DFT results

RuSe2O6 (space group Imm2) by r2SCAN+rVV10 => mass density 5.06 g/cm³, cohesion energy 4.11 eV per atom
RuGd$_2$LiO$_6$ (space group P2$_1$/c, #14) by DFT (r2SCAN) => site magnetic moment (max.) 6.85 μ_B, volume magnetization μ$_{0M}$ 0.00 T, energy of the lowest non-ferromagnetic order relative to the ferromagnetic state -14 meV per magnetic atom
B$_3$O$_4$Cl (space group P2$_1$, #4), non-spin-polarized by r2SCAN+rVV10 => cell volume per atom 13.4 Å3/atom
YLiS$_2$ (space group Pmmn, #59) by r2SCANh => theoretical E$_g$ 3.09 eV
matlockite-type BiOCl by r2SCAN+D4 => magnetic moment per atom 0.00 μB per atom
Cu5Ni2O7 (space group C2/m) by DFT (r2SCAN) => ΔH$_f$ -0.83 eV per atom
PdRbCs (space group Pnma, #62) by DFT (r2SCAN) => mass density 4.31 g/cm³, decomposition energy (negative if stable) 96 meV per atom, cohesion energy 1.78 eV per atom
K$_3$SbSe$_4$ (space group I$\bar{4}$3m, #217) by r2SCAN+rVV10 => magnetic moment per atom 0.00 μB per atom
Cr$_2$NaKF$_6$ (space group P2$_1$, #4) by DFT (PBE) => mass density 3.13 g/cm³, decomposition energy (negative if stable) 144 meV per atom, cohesion energy 4.16 eV per atom
Pt$_2$SBr$_2$ (space group I$\bar{4}$m2, #119) by DFT (r2SCAN) => ε$_{elec}$ from r2SCAN 7.73
Fe$_3$CsO$_4$ (space group P$\bar{4}$2c, #112) by r2SCAN+U => cell volume per atom 21.0 Å3/atom
BaMgAsH (space group P3m1) by DD-RSH-CAM with spin-orbit coupling => theoretical E$_g$^dir − E$_g$ (DD-RSH-CAM) 0.44 eV
MnZrSb (space group F$\bar{4}$3m, #216) by DFT (r2SCAN) => ΔH$_f$ -0.30 eV per atom
CuEuRb$_2$Cl$_6$ (space group I4/mmm, #139) by r2SCAN+rVV10 (remark: the magnetic order is undecided) => magnetic moment per atom 0.60 μB per atom
Sn$_3$Ni$_2$La$_{12}$ (space group I4/mmm, #139) by DFT (r2SCAN) => site magnetic moment (max.) 0.12 μ_B, volume magnetization μ$_{0M}$ 0.06 T, Fermi-level spin polarization magnitude 18 %, energy of the lowest non-ferromagnetic order relative to the ferromagnetic state 3 meV per magnetic atom
Mn$_2$Mg$_4$As$_2$Te$_3$ (space group R$\bar{3}$m, #166) by r2SCAN+rVV10 => mass density 4.87 g/cm³, decomposition energy (negative if stable) 14 meV per atom, cohesion energy 3.32 eV per atom
Ni$_4$USi (space group Cmmm, #65) by DFT (r2SCAN) => theoretical E$_g$ 0.00 eV
ErAgS$_2$ (space group I4$_1$md, #109) by DFT (PBEsol) => non-f band gap (PBEsol, valence from the Hubbard-I limit) 0.7 eV
IrBa (space group Cmcm, #63), non-spin-polarized by DFT (r2SCAN) => ΔH$_f$ -0.29 eV per atom
Sr2Cd(CN)6 (space group C2) by DFT (r2SCAN) => cell volume per atom 19.6 Å3/atom
Mn$_3$Sr$_2$O$_8$ (space group C2/m, #12) by r2SCAN+U => theoretical E$_g$ 1.87 eV
ZrSCl (space group Pmmn) by DFT (r2SCAN) => ΔH$_f$ -1.96 eV per atom
PI$_3$ (space group P6$_3$, #173) by HSE06+D3 => cell volume per atom 37.2 Å3/atom
CaGeSiO5 (space group C2/c) by DFT (r2SCAN) => shear modulus G 69 GPa, Young's modulus 180 GPa
Na$_3$AsS$_4$ (space group P$\bar{4}$2$_1$c, #114) by DFT (r2SCAN) => cell volume per atom 22.0 Å3/atom
AlRh$_4$Ta$_3$ (space group P4/mmm, #123) by DFT (PBE) => mass density 13.20 g/cm³, decomposition energy (negative if stable) -16 meV per atom, cohesion energy 6.99 eV per atom, DOS at the Fermi level 0.37 per eV per atom
LiGeP (space group P3m1) by rev-vdW-DF2 => mass density 3.22 g/cm³, decomposition energy (negative if stable) 58 meV per atom
Ba$_2$NaTe$_3$ (space group C2/m, #12) by r2SCAN+rVV10 => ΔH$_f$ -1.53 eV per atom
cubic perovskite BaNbO3 (space group Pm-3m) by DFT (PBE) => ΔH$_f$ -2.84 eV per atom
PbYCl5 (space group Pna21) by r2SCAN+rVV10 => magnetic moment per atom 0.00 μB per atom
Pt$_2$HfCaSb$_2$ (space group P$\bar{4}$m2, #115) by hybrid DFT (HSE06) => theoretical E$_g$ 0.92 eV
BiLa$_3$O$_4$Cl$_4$ (space group P4mm, #99) by r2SCAN+D3 => cell volume per atom 19.2 Å3/atom